{"compound": "α-cristobalite SiO2(101) with 4.9 single silanols per nm²", "system": "etch step (*O)3Sn(OH) + HCl(g) → (*O)3SnCl + H2O(g) (HCl replacing OH; Sn in place of the reacting Si atom), 1.63 nm² cell", "method": "r²SCAN+rVV10", "remark": "the saddle covers only a later part of the step", "Sn-Cl distance at the transition state (a bond that the reaction forms) [Å]": 2.31, "O-H distance at the transition state (a bond that the reaction forms) [Å]": 0.96, "scissile Cl–H bond length in the transition structure [angstrom]": 2.36, "scissile Sn–O bond length in the transition structure [angstrom]": 3.30}
{"compound": "Si(100)(2×1) with two Cl atoms per dimer (one on each Si)", "system": "etch step (*Si)2(*SiCl)SnCl + HCl(g) → (*Si)2SnCl2 + *SiHCl (HCl breaking the Sn-Si dimer bond; Sn in place of the reacting Si atom), 1.18 nm² cell", "method": "r²SCAN+rVV10", "Sn-Cl distance at the transition state (a bond that the reaction forms) [Å]": 2.92, "Si-H distance at the transition state (a bond that the reaction forms) [Å]": 1.70, "scissile Cl–H bond length in the transition structure [angstrom]": 1.73, "scissile Sn–Si bond length in the transition structure [angstrom]": 3.11, "lower-bound value of the transition structure's imaginary frequency [cm^-1]": 802}